Computed values

reaction 3/4 WSi2(s) + WO2Cl2(g) → SiO2(s) + 7/4 W(s) + 1/2 SiCl4(g); rev-vdW-DF2 (remark: this method missed its lab check, putting depositions too far uphill); reaction energy from total electronic energies -3.83 eV; ΔG_rxn (200 °C, each gas at 1 bar) -3.12 eV; ΔG_rxn (300 °C, each gas at 1 bar) -2.98 eV; ΔG_rxn (400 °C, each gas at 1 bar) -2.85 eV
InGaZnO₄ (amorphous), Ga atom (bonded to 4 O; 2.71 Å from the defect) at interstitial H (charge -1; as a hydroxyl; nearest metals Ga at 2.5 Å, Ga at 2.7 Å, In at 2.8 Å, Ga at 3.2 Å and Zn at 3.2 Å); r²SCAN (remark: such values missed their lab check; a learned potential made the glass; it may ionize in a larger cell; metals trap two of the electrons, and in HSE06 such forms are almost never as stable as charge +1; includes a lasting rearrangement of the glass); quadrupole interaction constant C_Q of the ⁷¹Ga nucleus 12.6 MHz; electric field gradient asymmetry parameter 0.68
amorphous SiOₓ (x = 1.75) containing one interstitial Cu atom, total charge +2, EF halfway between the band edges, sample mean over cells with the metal at each cell's lowest-energy site; DD-PBE0 on r2SCAN geometries (remark: not checked against measurements; the glass is a bond-switching model; charge or spin leaves the guest in some cells); solution energy with a gas-phase Cu atom as reference 2.57 eV
monoclinic Ga₂O₃, Ta atom occupying a Ga lattice site (Ta_Ga), 4i Wyckoff site, 6 O neighbours, mean distance 2.00 Å; HSE06 (remark: a lower state may be missing); 300 K emission peak width (FWHM) for capture of a VBM hole by the +1 charge state 0.69 eV
α-Al2O3 (space group R-3c), interstitial O, charge +2, spin 1, about C1 symmetry, nucleus: O with 1 O at 1.33 Å and 3 Al at 1.88 to 2.18 Å, 1.33 Å from the atom with the most spin; r2SCAN on HSE06 geometries (remark: a lower, rearranged state exists; the ground state is unsure; in a test radical the isotropic part was over 25% off the all-electron value); isotropic part of the ¹⁷O hyperfine tensor -17.8 MHz; anisotropic ¹⁷O hyperfine coupling constant b (A∥ = a + 2b) -17.4 MHz
cleavage of free PH₂⁺ into PH and H with the charge retained on the H fragment; ωB97M-V//ωB97X-D3(BJ) (remark: not checked against measurements); dissociation energy at 0 K 7.07 eV
ZrO₂:(Y,Ta) in the polar Pca2₁ phase, on 6.25% and 6.25% of cation sites respectively, (001)-oriented film at 0% epitaxial strain, biaxial, one Zr₂₈Y₂Ta₂O₆₄ special quasirandom structure, uniform switching through the t-phase; r²SCAN (remark: not checked against measurements; probably an upper bound); polarization switching barrier 39.5 meV per formula unit
H⁺ dissociation from C₃H₈NO₃⁺ (the conjugate acid of C₃H₇NO₃) in aqueous medium, ligand, in any protonation state: L-serinate; r2SCAN-D4/SMD//B3LYP-D4 with 12 explicit outer waters (remark: the method's mean absolute error on like measurements is 2.0 log units); dissociation constant (pKa, 25 °C) 1.3
amorphous In-Ga-Zn oxide (In:Ga:Zn = 1:4:1), In atom (neighbours O at 2.07, 2.12, 2.14, 2.14 and 2.14 Å; nearest metal Ga at 3.29 Å; 4.64 Å from the defect) at an O vacancy (charge +1; the missing O was bonded to 3 Ga; nearest metals Ga at 1.6 Å, Ga at 1.8 Å, Ga at 2.4 Å, Ga at 3.6 Å and Ga at 3.7 Å); r²SCAN (remark: not checked against measurements; a learned potential made the glass; this method's Ga and In couplings were 30 to 70% too small in two measured radicals; the isotropic part lacks core polarization; this form is never the stable one in HSE06); ¹¹⁵In isotropic hyperfine coupling constant 68.2 MHz; principal ¹¹⁵In hyperfine coupling constant of least magnitude 65.0 MHz; intermediate-magnitude principal value of the ¹¹⁵In hyperfine tensor 65.7 MHz; ¹¹⁵In HFCC (largest-magnitude principal component) 73.8 MHz
m-ZrO₂, As diffusing interstitially, path: the lowest for long-range travel within one plane, charge -1; PBEsol (remark: not checked against measurements); migration energy barrier 1.89 eV; ΔVm (> 0 if the migration barrier rises under compression) 17.7 Å3; ∂Em/∂ε_biax in the (001) plane, tensile strain positive -66 meV/%; strain sensitivity of the diffusion (migration) barrier, ∂Em/∂ε, uniaxial stress along [100], tension positive -108 meV/%
Mo(110) with 3.6 Cl per nm² on its terrace, etch step *MoOCl2 + *Cl → MoOCl3(g) (the Mo is an adatom, and takes Cl from the terrace), 1.12 nm² cell; r2SCAN+rVV10 (remark: not checked against measurements; a higher saddle may lie on the way; the saddle may be that of another motion); forward activation energy 0.74 eV
gaseous MoO2(OMe)2⁺, doublet, cation of: dimethoxodioxomolybdenum; ωB97X-D3(BJ); zero-point vibrational energy (ZPVE) 2.453 eV
tBuOH adsorbed on bare C54-TiSi2(001), molecular adsorbate, areal density 0.64 nm⁻²; r2SCAN+rVV10 (remark: not checked against measurements; the thin slab distorts; the surface is metastable, as it has a lower form); adsorption energy E_ads (negative = exothermic) -1.28 eV
HfO₂ (polar orthorhombic Pca2₁) doped with Pb on 3.12% of the cation sublattice and charge-balanced by vacancies on 1.56% of O sites, fully relaxed, one Hf₃₁PbO₆₃ special quasirandom structure (SQS), single-domain, x_1 along the long axis and x_3 along P, with P referenced to fluorite; LDA (remark: not checked against measurements); piezoelectric coefficient d33 -2.4 pm/V; piezoelectric coefficient d31 -1.5 pm/V; piezoelectric coefficient d32 -2.5 pm/V; piezoelectric coefficient d15 -1.6 pm/V; piezoelectric coefficient d24 7.4 pm/V; thin-film piezoelectric coefficient d33,f along c, substrate-clamped -3.74 pm/V
H-doped SnO₂ (P42/mnm, 2.08% of O sites substituted, 1.1×10²¹ cm⁻³), periodic charge-neutral doping, pristine r2SCAN lattice constants, SOC not included; HSE06 on r2SCAN geometries (remark: not checked against measurements); impurity scattering potential for electrons (rms matrix element times cell volume) at q = 0.65 Å⁻¹ and 1.50 eV from the conduction band edge 210 eV Å³
zinc blende Al0.67Sc0.33N with Mg on 8.33% of the cation sites and Hf on 8.33% of the cation sites, stress-free, one quasi-random Al24Sc16Hf4Mg4N48 cell; r²SCAN (remark: not checked against measurements); relative energy with respect to the wurtzite phase 135.2 meV per formula unit